We ran DFT (r2SCAN) on an In atom (bonded to 5 O; 3.33 Å from the defect) at interstitial H (charge -1; as H on metal; nearest metals In at 1.8 Å, Zn at 1.9 Å, Ga at 2.7 Å, In at 2.9 Å and In at 3.3 Å) in amorphous InGaZnO_x (In/Ga/Zn molar ratio 3/1/1) (remark: not checked against measurements; a learned potential made the glass; usually not the lowest form at this charge; without the cell's charged background, about 0.2 eV higher per unit of positive charge; with the core hole its sign may differ) and found that its initial-state In 1s binding-energy shift (relative to its element's mean in the defect-free film) is -0.13 eV and its initial-state In 1s binding-energy shift (relative to the same atom without the defect) is 0.09 eV.
When Co_5 on Ru(0001)-(2×2)-O (0.25 ML, hcp sites) (no reaction with the surface) is calculated with r²SCAN+rVV10 (remark: this method missed its lab check; rests on an intact structure that is metastable against reacting with the surface; the slab's magnetism may be an artefact), the energy of the heaped or upright form less the flat-lying form is 0.29 eV.
When the nearest metal to an H on metal at interstitial H (charge -1) in amorphous InGaZnO4 quenched at 3 K/ps is calculated with LAK ΔSCF on r²SCAN geometries (remark: not checked against measurements; a learned potential made the glass; some sites include a lasting rearrangement of the glass; most sites probably have a lower form), the scatter (1σ) of the core-level Ga 2p binding-energy shift (over 6 sites where that is Ga) is 0.13 eV.
When Sc- and P-codoped o-Hf0.5Zr0.5O2 (Pca2₁), Sc at 3.12% and P at 3.12% of the cation sublattice (stress-free, one Hf15Zr15ScPO64 SQS, monodomain, 1 = long axis, 3 = polarization direction with fluorite as the nonpolar reference) is calculated with DFT (LDA) (remark: not checked against measurements), the piezoelectric constant e33 is -1.44 C/m², the piezoelectric constant e31 is -1.33 C/m², the piezoelectric constant e32 is -1.50 C/m², the piezoelectric constant e15 is -0.13 C/m² and the piezoelectric constant e24 is 0.72 C/m².
We ran B2GP-PLYP-D3(BJ)//ωB97X-D3(BJ) on the gas-phase dissociative ionization e⁻ + SiMe2(OSiMe3)2 → (CH3)3SiOSi(CH3)OSi(CH3)3⁺ + CH3 + 2 e⁻ (parent molecule: octamethyltrisiloxane) (remark: not checked against measurements) and found that its thermochemical threshold energy at 0 K is 9.44 eV.
When the reaction [C2H2N3]* + Hf(NMe2)4 → NMe2* + [C2H2N3]Hf(NMe2)3 (Hf(NMe2)4 = tetrakis(dimethylamido)hafnium) at a full inhibitor layer of 1,2,4-triazole (bound by triazole + OH* → C2H2N3* + H2O; 3.4 per nm²) on amorphous SiO2 with 4.1 OH per nm² (1.45 nm² cell) is calculated with optB88-vdW//r²SCAN+rVV10 (remark: not checked against measurements; one patch of a glass that a learned potential made; the slab has a lower form), the reaction energy (from the separated reactants to the adsorbed products) is -1.99 eV and the reaction energy (from the separated reactants to the separated products) is -0.73 eV.
When CH3NH(ads) → CH2NH(ads) + H(ads) on Si-terminated tetragonal MoSi2(112) is calculated with rev-vdW-DF2 (remark: this method missed its lab check), the activation barrier from the adsorbed reactant is 1.22 eV.
When Ru in an interstitial position in rhombohedral molybdenum disulfide is calculated with r²SCAN+rVV10, the Bader charge of the Ru atom (defect charge +2) is 0.73 e, the Bader charge of the Ru atom (defect charge +1) is 0.64 e, the Bader charge of the Ru atom (defect charge 0) is 0.55 e, the Bader charge of the Ru atom (defect charge -1) is 0.38 e and the Bader charge of the Ru atom (defect charge -2) is 0.31 e.
When a defect pair of H in an interstitial position and a N-on-O antisite defect in orthorhombic disilicon dinitride oxide in Cmc2_1 (charge 0, atom: Si with 4 N at 1.71 to 1.73 Å, 1.7 Å from the defect) is calculated with PBEsol ΔSCF on r²SCAN geometries (remark: such values missed their lab check; the frozen core may make Si's shifts 10 to 20% too large), the core-level Si 2p binding-energy shift (relative to the perfect crystal) is -0.35 eV.
When an H atom (of a hydroxyl; nearest O at 0.968 and 2.75 Å; its O has Ga at 1.94 Å (which has 5 O), Zn at 2.03 Å (4 O)) at interstitial H (charge +1; as a hydroxyl; nearest metals Ga at 2.5 Å, Zn at 2.5 Å, Zn at 2.6 Å, Zn at 2.7 Å and In at 2.8 Å) in amorphous InGaZnO_x (In/Ga/Zn molar ratio 1/1/4) is calculated with LAK on r²SCAN geometries (remark: such values missed their lab check, which had only other elements; a learned potential made the glass), the quadrupole coupling C_Q of ²H is 0.297 MHz and the field-gradient asymmetry η is 0.06.
When an isolated pair of neutral Cs and Hg atoms (lowest electronic state found, spin-unrestricted) is calculated with scalar-relativistic r²SCAN, the net number of unpaired spins (1.5 Å apart) is 1, the net number of unpaired spins (1.6 Å apart) is 1, the net number of unpaired spins (1.8 Å apart) is 1, the net number of unpaired spins (2 Å apart) is 1, the net number of unpaired spins (2.2 Å apart) is 1 and the net number of unpaired spins (2.4 Å apart) is 1.
We ran ωB97X-D3(BJ) on gaseous c-C4F8O⁺ (doublet, cation of: octafluorotetrahydrofuran) and found that its shortest C-F bond length is 1.280 Å, its longest C-F bond length is 1.326 Å, its shortest C-O bond length is 1.306 Å, its longest C-O bond length is 1.454 Å, its shortest C-C bond length is 1.578 Å and its longest C-C bond length is 2.039 Å.